Computed values

AgTlSe2 (R-3m, no. 166), +1.2% biaxial strain in the (11-20) plane by DFT-HSE06 => average DOS within approximately ±0.2 eV of the Fermi level 0.409 states/eV per atom, average Fermi velocity 4.911 10⁵ m/s, ΔE vs. the undeformed cell 1.360 meV atom⁻¹, average in-plane normal stress (+ tensile, − compressive) 0.828 GPa
BaNi2P2 (I4/mmm, no. 139), +3.6% biaxial strain in the (001) plane, other dimensions held by DFT-PBEsol => average DOS within approximately ±0.2 eV of the Fermi level 0.717 states/eV per atom, ΔE vs. the undeformed cell 24.01 meV atom⁻¹, average in-plane normal stress (+ tensile, − compressive) 5.757 GPa
Ti2FeIr2NiAl2 (P-4m2) by DFT-r2SCAN => average DOS within approximately ±0.2 eV of the Fermi level 0.373 states/eV per atom
Ni8Ga (I4/mmm, no. 139) by DFT-r2SCAN => average DOS within approximately ±0.2 eV of the Fermi level 0.997 states/eV per atom, spin polarisation in the vicinity of the Fermi level -63.12 %, maximum local spin moment 0.607 μ_B
Y2SiTe (I41/amd, no. 141) by DFT-PBEsol => average DOS within approximately ±0.2 eV of the Fermi level 0.206 states/eV per atom, arithmetic mean of the Voigt and Reuss shear moduli 40.27 GPa, isotropic Young's modulus in the Voigt–Reuss–Hill (VRH) scheme 100.9 GPa, elastic constant C11 176.3 GPa, elastic constant C12 15.94 GPa, elastic constant C13 17.60 GPa
SrPbCu2O2Te2 (P3m1, no. 156) by DFT-HSE06 => average DOS within approximately ±0.2 eV of the Fermi level 0.360 states/eV per atom
CaPtAu2 (P4/mmm) by r2SCAN+SOC => average DOS within approximately ±0.2 eV of the Fermi level 0.158 states/eV per atom, average Fermi velocity 8.195 10⁵ m/s
ZrNi4Sn (F-43m, no. 216), on the lattice of ZrNi4Zn by DFT-HSE06 => average DOS within approximately ±0.2 eV of the Fermi level 0.683 states/eV per atom
PbGe2Si2 (R3m, no. 160) by DFT-HSE06 => average DOS within approximately ±0.2 eV of the Fermi level 0.026 states/eV per atom
WCu4Al3 (P4/mmm, no. 123) by r2SCAN-L => average DOS within approximately ±0.2 eV of the Fermi level 0.255 states/eV per atom
TiZnGa (P-6m2, no. 187) by HSEsol => average DOS within approximately ±0.2 eV of the Fermi level 0.274 states/eV per atom, average Fermi velocity 5.114 10⁵ m/s, arithmetic mean of the Voigt and Reuss shear moduli 94.01 GPa, isotropic Young's modulus in the Voigt–Reuss–Hill (VRH) scheme 227.8 GPa, elastic constant C11 262.1 GPa, elastic constant C12 86.62 GPa
Cu2Si (P-62m, no. 189) by r2SCAN+rVV10 => average DOS within approximately ±0.2 eV of the Fermi level 0.221 states/eV per atom
BaCaMo2N2 (P-4m2) by DFT-PBEsol => average DOS within approximately ±0.2 eV of the Fermi level 0.366 states/eV per atom, arithmetic mean of the Voigt and Reuss shear moduli 45.71 GPa, isotropic Young's modulus in the Voigt–Reuss–Hill (VRH) scheme 119.2 GPa, elastic constant C11 180.0 GPa, elastic constant C12 76.15 GPa, elastic constant C13 62.93 GPa
CaGa3 (Pm-3m, no. 221) by DFT-HSE06 => average DOS within approximately ±0.2 eV of the Fermi level 0.393 states/eV per atom, average Fermi velocity 9.363 10⁵ m/s, arithmetic mean of the Voigt and Reuss shear moduli 34.09 GPa, isotropic Young's modulus in the Voigt–Reuss–Hill (VRH) scheme 82.07 GPa, elastic constant C11 84.74 GPa, elastic constant C12 26.85 GPa
NiAs-type BeTe (P63/mmc, no. 194) by HSE12 => average DOS within approximately ±0.2 eV of the Fermi level 0.076 states/eV per atom
HfTaSi (P4/nmm, no. 129) by SCAN => average DOS within approximately ±0.2 eV of the Fermi level 0.387 states/eV per atom
Pt6CdAg3 (Pm, no. 6) by DFT-HSE06 => average DOS within approximately ±0.2 eV of the Fermi level 0.415 states/eV per atom
AgCu5 (P4/mmm), +0.75% uniaxial strain along [110] by DFT-HSE06 => average DOS within approximately ±0.2 eV of the Fermi level 0.236 states/eV per atom, ΔE vs. the undeformed cell -0.002 meV atom⁻¹, uniaxial stress σ (positive in tension) 0.261 GPa
CrAu3 (Pm-3m) by WC => average DOS within approximately ±0.2 eV of the Fermi level 0.478 states/eV per atom, average Fermi velocity 4.896 10⁵ m/s, spin polarisation in the vicinity of the Fermi level 2.65 %, maximum local spin moment 3.522 μ_B
YCoNiB2 (I-4m2, no. 119) by DFT-HSE06 => average DOS within approximately ±0.2 eV of the Fermi level 0.285 states/eV per atom, arithmetic mean of the Voigt and Reuss shear moduli 120.8 GPa, isotropic Young's modulus in the Voigt–Reuss–Hill (VRH) scheme 287.4 GPa, elastic constant C11 371.8 GPa, elastic constant C12 97.47 GPa, elastic constant C13 88.22 GPa
full-Heusler TiNi2Sn by DFT-HSE06 => average DOS within approximately ±0.2 eV of the Fermi level 0.380 states/eV per atom, average Fermi velocity 4.756 10⁵ m/s
AgSc2In (P4/mmm), on the lattice of MgSc2In by LAK => average DOS within approximately ±0.2 eV of the Fermi level 0.877 states/eV per atom, average Fermi velocity 3.622 10⁵ m/s
Pt3Au2 (R-3m, no. 166) by r2SCAN+SOC => average DOS within approximately ±0.2 eV of the Fermi level 0.868 states/eV per atom
ordered Zr0.5Ti0.5Se2 (P2/m, no. 10) by optB88-vdW => average DOS within approximately ±0.2 eV of the Fermi level 0.207 states/eV per atom